First-principles data

the gas-phase EI fragmentation NFCl + e⁻ → [NF]⁺ + Cl + 2e⁻ was studied in ωB97M-V//ωB97X-D3(BJ) (remark: not checked against measurements), where its E_th (thermochemical, 0 K) equals 14.25 eV.
near-interfacial V_O in an amorphous HfO2/In3GaZn2O8 bilayer, both layers amorphous (distance to interface 1 = 0.5 Å, in a-In3GaZn2O8, nearest neighbors 1 × Ga, 1 × Hf, 1 × Zn) was studied in r²SCAN (remark: one site in one model; a metastable level in HSE06; the glass itself may hold the carrier; the same calculation in HSE06 missed its lab check), where its Fermi level above the amorphous In3GaZn2O8 VBM at which charge states +1 and 0 have equal formation energy equals 0.31 eV.
The C_i defect in titanium trialuminide (Al3Ti) in No. 139 (D0₂₂ phase) was studied in RPBE (remark: not checked against measurements), where its formation energy relative to the most stable C site in the extreme Al-rich limit, where a native defect has zero formation energy equals 0.00 eV, its formation energy relative to the most stable C site in the extreme Ti-rich limit, where a native defect has zero formation energy equals 0.00 eV and its defect formation energy relative to the lowest-energy C site, with chemical potentials halfway between their extremes equals 0.00 eV.
Within r²SCAN, an O atom (bonded to 3 In and 1 Ga; 2.62 Å from the defect) at an O vacancy holding two H (charge +2; as one H on metal and a hydroxyl; the missing O was bonded to 1 In, 1 Ga and 2 Zn; nearest metals In at 1.8 Å, Zn at 2.0 Å, Zn at 2.2 Å, Ga at 2.4 Å and Zn at 3.6 Å) in amorphous oxide with a metal composition of In:Ga:Zn = 2:1:1 (remark: such values missed their lab check; a learned potential made the glass) is found to have an electric quadrupole coupling constant C_Q of the O-17 nucleus of 1.97 MHz and a η_Q of 0.55.
Within r²SCAN+rVV10//rev-vdW-DF2, the reaction Al(Cp)* → Al* + (Cp)* on Al-terminated θ-CuAl2(001) precovered with 10.9 Al per nm² (periodic surface cell of 1.46 square nanometres) (remark: this method puts whole depositions too far uphill; the surface itself rearranges; an adsorbed state may be short-lived) is found to have a reaction energy relative to isolated adsorbed species, without coadsorbate interactions of 0.00 eV.
Within r²SCAN ΔSCF on HSE06 geometries, a Si atom (bonded to 4 N at 1.68 to 1.82 Å; 3.1 Å from the defect's centre; 6.9 Å into the amorphous Si3N4 from the interface) at an N vacancy (charge -1; 4.6 Å into the amorphous Si3N4 from the interface) in a stack of SiO2 film on Si3N4 (remark: atoms' shifts narrowly missed their lab check; one small model of the interface; the frozen core made Si's shifts 12% too large in test molecules) is found to have a Si 2p BE shift vs. the same atom without the defect of -0.60 eV.
Within PBE0-D3(BJ) on r²SCAN+rVV10 geometries, the reaction Si-Si + H2 → Si-H + H-Si of one molecule with one Si-Si bond in amorphous hydrogenated silicon with 10 at.% hydrogen content (simulated as H12Si108) (cleaving one typical 2.44 Å bond, attacked Si 4-fold and leaving Si 4-fold coordinated by Si, angles to the bond at the leaving atom 99°, 107° and 132°) (remark: not checked against measurements; a learned potential made the glass; some cells of the glass have a lower form) is found to have a pre-reactive complex energy relative to the separated reactants (free molecule and empty glass) of 0.09 eV.
the gas-phase dissociative ionization e⁻ + InBr → In⁺ + Br + 2 e⁻ was studied in B2GP-PLYP-D3(BJ)//ωB97X-D3(BJ) (remark: not checked against measurements), where its E_th (thermochemical, 0 K) equals 9.64 eV.
single Ni atom on freestanding 1H-phase MoTe2 monolayer with two Te vacancies on opposite faces at nearest sites (at the relaxed adatom position) was studied in r²SCAN+rVV10, where its QTAIM charge of Ni equals -0.09 e, its Hirshfeld spin moment of Ni equals 0.00 Bohr magnetons, its spin moment of the whole cell (N↑ − N↓) equals 0 Bohr magnetons and its shortest Ni-Mo distance equals 2.47 Å.
The metal atom (of those within 4 Å) whose 1s level changes most at interstitial H (charge +1) in amorphous In2O3 was studied in HSE06 on r²SCAN geometries (remark: such values missed their lab check, which had only other elements; a learned potential made the glass; some sites aren't minima in HSE06; some sites include a lasting rearrangement of the glass), where its mean absolute nuclear quadrupole coupling constant C_Q of indium-115 across 16 sites where that atom is indium equals 216 MHz, its ¹¹⁵In C_Q magnitude (min. of 16 In sites) equals 84 MHz, its maximum magnitude of the ¹¹⁵In quadrupolar coupling constant C_Q over 16 In sites equals 299 MHz, its spread (1 s.d.) in the absolute value of the nuclear quadrupole coupling constant C_Q of ¹¹⁵In among 16 sites where the atom is indium equals 65 MHz, its average absolute ¹¹⁵In quadrupole coupling constant C_Q for the 8 sites where In is bonded to 5 O equals 231 MHz and its average absolute ¹¹⁵In quadrupole coupling constant C_Q for the 7 sites where In is bonded to 6 O equals 195 MHz.
Within ωB97M-V//ωB97X-D3(BJ), the gas-phase dissociative ionization e⁻ + MoO(NMe2)2 → MoO(NMe2) + NMe2⁺ + 2 e⁻ (remark: not checked against measurements; a ground state's spin is unsure; the ion is taken intact, though it has a lower isomer) is found to have an E_th (thermochemical, 0 K) of 12.11 eV.
Within r²SCAN with semicore states, an O atom (bonded to 2 In, 1 Ga and 1 Zn at 2.02 to 2.25 Å) in amorphous oxide with a metal composition of In:Ga:Zn = 2:1:3 (defect-free, melt-quenched sample 2) (remark: such values missed their lab check; a learned potential made the glass) is found to have an electric quadrupole coupling constant C_Q of the O-17 nucleus of -1.86 MHz.
The phosphorus vacancy at a coherent twin boundary with (111) as the twin plane in gallium phosphide (GaP) in No. 216 (rotational twin, charge state +1) was studied in HSE06 on r²SCAN geometries (VASP) (remark: not checked against measurements; uncertain by about 0.005 eV from the potential step across the fault), where its dopant segregation energy at the site closest to the fault plane, taken from the side of the polar fault with the lower dopant energy, negative values meaning segregation is favored equals -0.017 eV and its dopant segregation energy at the most favorable site near the fault, taken from the side of the polar fault with the lower dopant energy, negative values meaning segregation is favored equals -0.051 eV.
Within HSE06 on r²SCAN geometries, an In atom (neighbours O at 2.11, 2.12, 2.12 and 2.18 Å; nearest metal In at 3.17 Å; 3.79 Å from the defect) at an O vacancy holding one H (charge 0; as H on metal; the missing O was bonded to 1 In, 1 Ga and 1 Zn; nearest metals Zn at 1.9 Å, Ga at 1.9 Å, In at 2.2 Å, Ga at 3.3 Å and Ga at 3.8 Å) in amorphous oxide with a metal composition of In:Ga:Zn = 3:2:1 (remark: a learned potential made the glass; this form is never the stable one in HSE06) is found to have an integrated s spin density within the atom's PAW sphere of 0.067 electrons, a p component of the local spin magnetization in the PAW sphere of 0.040 electrons and a d spin density integrated over the atom's PAW sphere of 0.010 electrons.
the Si_Ni substitutional defect at the coincidence interface between NiAl(110) and O-terminated SiO2(0001) (α-quartz) (1 solute per 1.74 nm², 15:8 surface unit cell match, twist angle 30°, SiO2 strain 2.9% and 0.8%) was studied in r²SCAN (remark: not checked against measurements; an idealized interface, with no sites tried inside the SiO2; the partner has distorted), where its energy change on moving the solute from a substitutional site in bulk NiAl to the most stable segregation site equals -3.40 eV.
MoO2Cl2 adsorbed on (112)-oriented, Si-terminated tetragonal MoSi2 after prior adsorption of 12.1 O atoms/nm² (periodic surface cell of 1.24 square nanometres) was studied in rev-vdW-DF2 (remark: the surface itself rearranges; an adsorbed state may be short-lived; it may split as it lands; the layer has a lower arrangement that the search missed; may include a further rebuilding of the surface), where its shortest interfacial Mo–Si bond, adsorbate Mo to surface Si equals 3.12 Å, its shortest interfacial O–Si bond, adsorbate O to surface Si equals 1.74 Å, its longest molybdenum-chlorine bond length in the adsorbate equals 2.25 Å and its longest molybdenum-oxygen bond length in the adsorbate equals 1.83 Å.
Within r²SCAN+rVV10, AlMe2Cl adsorbed on β-Si3N4(10-10) with 4.5 NH2 and 4.5 NH per nm² (not dissociated, surface concentration 0.76E14 cm-2) (remark: not checked against measurements; counts from the monomer, though the vapour can be largely dimers) is found to have an adsorption energy, defined as E(adsorbate/surface) − E(surface) − E(free adsorbate) of -1.97 eV.
The reaction CF3C2H4SH → C3H4F3S* + H* (by S-H scission, opening one of the surface's Si-O bonds) on methylated a-SiO2 (SiOCH model) with 2.8 Si-CH3 and 1.4 OH per nm² (supercell area 1.45 nm², p_gas = 10 Pa) was studied in transition-state theory on HSE06-D3(BJ)//r²SCAN+rVV10 (remark: r2SCAN+rVV10 missed its lab check on sticking probabilities; one patch of a glass that a learned potential made; the product can fall back, so it assumes a further step that takes 1 s; the slab may have a lower form; with estimated vibrations), where its log10 of the net turnover frequency in s⁻¹ at 150 °C, neglecting competing reactions equals -17.5, its log10 of the net turnover frequency in s⁻¹ at 250 °C, neglecting competing reactions equals -16.9, its log10 of the net turnover frequency in s⁻¹ at 350 °C, neglecting competing reactions equals -16.6 and its log10 of the net turnover frequency in s⁻¹ at 450 °C, neglecting competing reactions equals -16.3.
Within RPBE//rev-vdW-DF2, CH2CN(ads) → CH2(ads) + CN(ads) on mixed-terminated (Ni/Si) NiSi(111) (remark: not checked against measurements) is found to have a reaction energy relative to isolated adsorbed species, without coadsorbate interactions of 0.12 eV.
MoOCl4 adsorbed on a full inhibitor layer of bis(dimethylamino)dimethylsilane (bound by SiMe2(NMe2)2 → SiC6H17N2* + ½ H2; 2.0 per nm²), less one molecule per cell, on bare Mo(110) (1.54 nm² cell) was studied in transition-state theory on rev-vdW-DF2//r²SCAN+rVV10 (remark: not checked against measurements; with estimated vibrations), where its activation energy of non-dissociative desorption at 400 °C (Arrhenius) equals 5.86 eV, its 250 °C rate constant for desorption as the intact molecule, as log10(k/s⁻¹) equals -38.9, its 400 °C rate constant for desorption as the intact molecule, as log10(k/s⁻¹) equals -26.3 and its 550 °C rate constant for desorption as the intact molecule, as log10(k/s⁻¹) equals -18.3.
Within optB88-vdW//rev-vdW-DF2, adsorbed layer of N atoms on Ir(111) (periodic surface cell of 1.03 square nanometres) is found to have an adlayer formation energy per adsorbate at 13.6/nm², with gas-phase N2 as the reference state of 0.78 eV and an adlayer formation energy per adsorbate at 15.5/nm², with gas-phase N2 as the reference state of 0.93 eV.
H interstitial in 2:3:1 (In:Ga:Zn) amorphous In-Ga-Zn oxide (charge +1, hydroxyl configuration, O coordinated to Ga at 1.85 Å and In at 2.21 Å, second-nearest O to H at 1.71 Å) was studied in r²SCAN (remark: a learned potential made the glass; this method's wavenumbers just missed their lab check), where its O-H stretching frequency in the harmonic approximation equals 3051 cm^-1, its bond length d(O-H) equals 1.000 Å and its Bader atomic charge of H equals 0.63 e.
Within r²SCAN, Hf_Zn + H near the interface of amorphous Al2O3 on amorphous InGaZn4O7 (2.3 angstroms inside the InGaZn4O7 (amorphous) from interface 1) (remark: one site in one model; shallow levels aren't counted) is found to have a stable charge state q for any E_F in the a-InGaZn4O7 gap of 3 e.
the gas-phase reaction Hf(allyl)(NMe2)3 → Hf(NMe2)3 + allyl was studied in a collision-limit estimate on PBE0-D3(BJ) (remark: not checked against measurements), where its log10(k∞,max/s⁻¹) at 200 °C equals -10.7, its log10(k∞,max/s⁻¹) at 300 °C equals -5.5 and its log10(k∞,max/s⁻¹) at 400 °C equals -1.8.